Simulation summary

Within r2SCAN, TaNbO4 (I41md, No. 109) is found to have an elastic modulus c11 of 471 GPa, an elastic modulus c12 of 133 GPa, an elastic modulus c13 of 200 GPa, an elastic modulus c33 of 374 GPa, an elastic modulus c44 of 79.3 GPa and an elastic modulus c66 of 56.2 GPa.
LaCrMnC2 (I-4m2, No. 119) was studied in r2SCAN, where its elastic modulus c11 equals 213 GPa, its elastic modulus c12 equals 81.5 GPa, its elastic modulus c13 equals 84.8 GPa, its elastic modulus c33 equals 265 GPa, its elastic modulus c44 equals 56.6 GPa and its elastic modulus c66 equals 115 GPa.
Within r2SCAN, Y6AlS5 (C2/m, No. 12) is found to have an elastic modulus c44 of 71.6 GPa, an elastic modulus c55 of 71.7 GPa, an elastic modulus c66 of 53.7 GPa, an elastic modulus c15 of -23.8 GPa, an elastic modulus c25 of 23.3 GPa and an elastic modulus c35 of 0.6 GPa.
Within r2SCAN, Y3Ni2Ir7 (R-3m, No. 166) is found to have an elastic modulus c11 of 349 GPa, an elastic modulus c12 of 182 GPa, an elastic modulus c13 of 138 GPa, an elastic modulus c33 of 358 GPa, an elastic modulus c44 of 67.4 GPa and an elastic modulus c14 of 20.5 GPa.
Within r2SCAN, MoMnPd4 (P4/mmm, No. 123) is found to have an elastic modulus c11 of 322 GPa, an elastic modulus c12 of 86.7 GPa, an elastic modulus c13 of 147 GPa, an elastic modulus c33 of 260 GPa, an elastic modulus c44 of 100 GPa and an elastic modulus c66 of 45.4 GPa.
Within r2SCAN, Y5ScZn4 (Pmmm, No. 47) is found to have an elastic modulus c11 of 97.8 GPa, an elastic modulus c12 of 39.9 GPa, an elastic modulus c13 of 43.3 GPa, an elastic modulus c22 of 97.1 GPa, an elastic modulus c23 of 44.7 GPa and an elastic modulus c33 of 84.9 GPa.
BaAg2GeSe3S (P1, No. 1) was studied in r2SCAN+rVV10, where its elastic modulus c24 equals -4.5 GPa, its elastic modulus c25 equals 4.6 GPa, its elastic modulus c26 equals -7.3 GPa, its elastic modulus c34 equals -6.5 GPa, its elastic modulus c35 equals 8.9 GPa and its elastic modulus c36 equals -3.5 GPa.
La2NiPtO6 (C2/m, No. 12) was studied in r2SCAN+U (remark: elastically unstable), where its elastic modulus c11 equals 248 GPa, its elastic modulus c12 equals 105 GPa, its elastic modulus c13 equals 143 GPa, its elastic modulus c22 equals 261 GPa, its elastic modulus c23 equals 143 GPa and its elastic modulus c33 equals 265 GPa.
Ca3LaIr2 (C2/m, No. 12) was studied in r2SCAN, where its elastic modulus c44 equals 27.9 GPa, its elastic modulus c55 equals 23.4 GPa, its elastic modulus c66 equals 23.3 GPa, its elastic modulus c15 equals 8.8 GPa, its elastic modulus c25 equals 5.3 GPa and its elastic modulus c35 equals 9.0 GPa.
Pd2AgSb2 (C2/m, No. 12) was studied in r2SCAN, where its elastic modulus c46 equals 6.7 GPa.
Within r2SCAN, Fe3Al3Si2 (P-1, No. 2) is found to have an elastic modulus c24 of 30.0 GPa, an elastic modulus c25 of -29.4 GPa, an elastic modulus c26 of 6.4 GPa, an elastic modulus c34 of -6.1 GPa, an elastic modulus c35 of -4.9 GPa and an elastic modulus c36 of 2.3 GPa.
Mn(HSO4)2 (P21/c) was studied in r2SCAN+U, where its elastic modulus c44 equals 21.0 GPa, its elastic modulus c55 equals 12.5 GPa, its elastic modulus c66 equals 24.3 GPa, its elastic modulus c15 equals 3.6 GPa, its elastic modulus c25 equals 2.3 GPa and its elastic modulus c35 equals -1.1 GPa.
Within r2SCAN+rVV10, C10H6N2O4 (P-1, No. 2) is found to have an elastic modulus c45 of 2.6 GPa, an elastic modulus c46 of -1.5 GPa and an elastic modulus c56 of 1.5 GPa.
Within r2SCAN, SrMg10Ag2 (Fmmm) is found to have an elastic modulus c11 of 71.7 GPa, an elastic modulus c12 of 27.7 GPa, an elastic modulus c13 of 27.0 GPa, an elastic modulus c22 of 58.9 GPa, an elastic modulus c23 of 35.0 GPa and an elastic modulus c33 of 65.5 GPa.
Within r2SCAN, Sr8Pd2Pt (C2/m) is found to have an elastic modulus c11 of 38.9 GPa, an elastic modulus c12 of 19.9 GPa, an elastic modulus c13 of 15.2 GPa, an elastic modulus c22 of 34.2 GPa, an elastic modulus c23 of 15.4 GPa and an elastic modulus c33 of 34.9 GPa.
Sr13Mg2 (P-1, No. 2) was studied in r2SCAN, where its elastic modulus c11 equals 25.2 GPa, its elastic modulus c12 equals 7.5 GPa, its elastic modulus c13 equals 6.8 GPa, its elastic modulus c22 equals 22.2 GPa, its elastic modulus c23 equals 10.5 GPa and its elastic modulus c33 equals 20.6 GPa.